Calculated properties

[HSE06] Rb6Te2SeS (P3): calculated density = 3.475 g cm⁻³, avg. NN distance rNN = 3.240 angstrom, a-axis lattice constant = 9.191 angstrom, c = 5.742 angstrom, mean radius of the first coordination shell around the rubidium site = 3.953 angstrom